First-principles data

ZrCl4 adsorbed on bare IrO2(110) (coverage 0.83 per nm², intact) was studied in rev-vdW-DF2 (remark: partly dissociated, with a bond stretched by over 18%; the thin slab distorts; at best metastable, as a reacted form is lower in r2SCAN+rVV10), where its shortest Zr-O bond length between adsorbate and surface equals 2.12 Å.